DFT results

compound, space group, case, theory, remark, result
PrKF4, "Pnma, No. 62", at 600 K, DFT-r2SCAN, -, κph 1.5 W/m-K; kL (no isotope scattering) 1.5 W/m-K; lattice thermal conductivity κL for 100 nm grains 1.3 W/m-K; lattice thermal diffusivity (D_lat) 0.56 mm²/s; CV per unit volume 2.62 MJ/(m³ K); anharmonic phonon linewidth as a percentage of phonon frequency (weighted by heat capacity) 7.4
Y3C4, P4/mnc, at 600 K, DFT-r2SCAN, "metallic, and in good metals electrons carry most of the heat; the lattice part leaves out scattering by electrons, so may be too high", lattice thermal conductivity along the a axis 2.0 W/m-K; κph ∥ b 2.0 W/m-K; phonon thermal conductivity parallel to c 1.6 W/m-K